(101)-oriented alpha-cristobalite SiO2 with a silanol number of 4.9 OH/nm2 (all single silanols), reaction O-TaCl4* + H → O-TaCl3* + HCl (ligand's removal by a hydrogen atom; following O-H* + TaCl5 → O-TaCl4* + HCl; the grafted Ta is bonded to one O and one OH of the surface), slab area 1.63 nm² per cell; r²SCAN+rVV10; post-reaction HOMO level of the slab relative to E_vac (any gaseous by-product removed): -4.69 eV; position of the reacted slab's lowest empty electronic state relative to E_vac after release of any product gas: -3.53 eV; change in outward dipole moment per cell from the pre-reaction to the post-reaction surface (any gaseous product removed): -0.23 e Å